Simulation summary

TiMo3N4 in P-3m1; DFT (PBE); ρ: 8.151 g/cc; average distance from each atom to its closest neighbor: 2.159 Å; lattice parameter a: 2.858 Å; cell length c: 11.28 Å; ⟨d⟩ from the Ti site to its 6 NNs: 2.175 Å